{"formula": "La₂MnPd₉", "sg": "P4/mmm", "xc": "r2SCAN, Reuss's bound at 300 K", "Reuss bulk modulus K_R at 300 K (r2SCAN) [GPa]": 119.4}
{"formula": "ScFe2", "sg": "Fd-3m", "xc": "phonons alone in PBEsol, with the spins held in order, at 300 K", "phonon-limited electron MFP at 300 K [nm]": 7.2, "phonon-limited electrical resistivity at 300 K [μΩ cm]": 20.80}